DFT results

Fe2Co3Sn (space group #164)
functional: PBEsol+SOC
density of states within about 0.2 eV of the Fermi level: 1.106 states/eV per atom
largest spin moment on one atom: 2.864 μB
largest orbital moment on one atom, in size: 0.071 μB